At the DFT (PBEsol) level, Sr$_2$Pd$_4$ZnGe$_3$ (P$\bar{4}$m2) shows a DOS within ~0.2 eV of E$_F$ of 0.508 states/eV per atom. At the optPBE-vdW level, ZrSnSe$_4$ (P2/m) shows a DOS within ~0.2 eV of E$_F$ of 0.265 states/eV per atom. According to r2SCAN meta-GGA, LaPtAu$_2$ (C2/c) (at a pressure of 4.5 GPa) has a DOS within ~0.2 eV of E$_F$ of 0.371 states/eV per atom. At the DFT-LDA level, ordered Sn$_{0.5}$Ge$_{0.5}$ (Amm2) (uniaxially strained by -1.5% along [100], zero transverse strain) shows a DOS within ~0.2 eV of E$_F$ of 0.372 states/eV per atom and an applied uniaxial stress (σ > 0 for tension) of -2.025 GPa. According to GAM, TiCoNiZn (F$\bar{4}$3m) has a DOS within ~0.2 eV of E$_F$ of 0.934 states/eV per atom and a mean magnitude of the group velocity on the Fermi surface of 2.589 10⁵ m/s. According to DFT (PBEsol), Ir$_2$Rh$_3$Ag (P3m1) (at the lattice parameters of Ir$_2$Co$_3$Ag) has a DOS within ~0.2 eV of E$_F$ of 1.042 states/eV per atom. According to r2SCAN meta-GGA, Ni$_5$Sn (C2/m) has a DOS within ~0.2 eV of E$_F$ of 1.172 states/eV per atom. At the HSE06 hybrid DFT level, PbSi$_7$C$_2$ (Imm2) shows a DOS within ~0.2 eV of E$_F$ of 0.161 states/eV per atom. According to AM05, VAu (P4/mmm) (+1.5% [001] uniaxial strain) has a DOS within ~0.2 eV of E$_F$ of 1.262 states/eV per atom and a mean magnitude of the group velocity on the Fermi surface of 3.423 10⁵ m/s. According to r2SCAN+SOC, In2GaS (Cmcm) has a DOS within ~0.2 eV of E$_F$ of 0.352 states/eV per atom. According to WC, CoN (Fm-3m) has a DOS within ~0.2 eV of E$_F$ of 1.492 states/eV per atom, a mean magnitude of the group velocity on the Fermi surface of 1.951 10⁵ m/s, a spin polarization around the Fermi energy of -29.87 % and a largest local magnetic moment (spin contribution) of 0.151 μ_B. At the DFT (PBEsol) level, Ag$_2$CuSbTe$_4$ (I$\bar{4}$2m) shows a DOS within ~0.2 eV of E$_F$ of 0.436 states/eV per atom.